DFT results

DFT (PBEsol) run on monoclinic BiCoNb3 (space group P21/m, no. 11) finished: incompressibility = 146 GPa
MACE-MPA-0 (machine-learned potential) run on Ba4Mn3NiAs4N2 (space group P1) finished: incompressibility = 41 GPa
PET-OMAD-S (machine-learned potential) run on orthorhombic AsH2Li4PSr2 (space group Amm2, no. 38) finished: incompressibility = 39 GPa
HSE06 hybrid DFT run on triclinic GaPSe2Te2 (space group P1, no. 1) finished: incompressibility = 17 GPa